Computed values

ScOF in P4$_1$2$_1$2, P incorporated on the O sublattice, 1 out of 16 by GAM -> total spin magnetic moment of the cell 1 μB, largest single-site spin moment (m$_{max}$) 0.373 μB
Ba$_2$PdAu$_3$Zn$_4$ in P-4m2 by r²SCAN+SOC -> density of states within about 0.4 eV of the Fermi energy 0.434 states/eV per atom
SrPdSi3 in I4mm, As substituting for Si (5-fold site), 1 in 27 by DFT-HSE06 -> density of states within about 0.4 eV of the Fermi energy 0.277 states/eV per atom
ScNi$_4$Ga in F-43m, Au incorporated on the Ni sublattice, 1 out of 16 by DFT-PBEsol -> ΔE$_{sub}$ 0.46 eV